First-principles data

Formula	Symmetry	Functional	Remark	ΔE<sub>f</sub> [eV atom⁻¹]
HfMgO<sub>3</sub>	R3c, No. 161	r2SCAN meta-GGA	-	-3.4
SrBa<sub>3</sub>N<sub>4</sub>Cl<sub>2</sub>	P1, No. 1	r2SCAN+D3(BJ)-ATM	-	-1.5
GaRbF<sub>4</sub>	P4/mmm, No. 123	HSE06 hybrid DFT	-	-2.9
ZnHgTi2O6	R3	MS2	doubtful: it includes the strain energy of another functional's geometry	-2.2
NbW<sub>2</sub>TiC<sub>2</sub>	Pm, No. 6	HSE06 hybrid DFT	-	-0.5
Al<sub>3</sub>Ni<sub>2</sub>CoZr<sub>3</sub>	P-62m, No. 189	PET-OMat-S (machine-learned potential)	-	-0.6
AgRuMo<sub>4</sub>W<sub>2</sub>	Pmmm, No. 47	DFT (PBEsol)	-	0.2
GaAgSe<sub>2</sub>O<sub>8</sub>	C2/m, No. 12	r2SCAN+D3(BJ)-ATM	-	-0.9